Formula	Case	Method	Remark	Mg 2p CEBE (zero at EF, scale calibrated to one measured line) [eV]
orthorhombic Hf0.5Zr0.5O2 slab between the (111) surfaces of two TiN electrodes, with a further 5.6 O atoms per square nanometre	added Mg atom (bonded to 5 O at 2.01 to 2.20 Å; 3.0 Å into the orthorhombic Hf0.5Zr0.5O2 from the electrode's outer plane that the polarization points towards) at Mg on Hf's site (3.0 Å into the orthorhombic Hf0.5Zr0.5O2 from the electrode's outer plane that the polarization points towards) in a stack	PBEsol ΔSCF on r²SCAN geometries	atoms' shifts narrowly missed their lab check; one small model of the interface; the oxide has a head-to-head domain wall; the oxide's binding energies are probably too high	51.12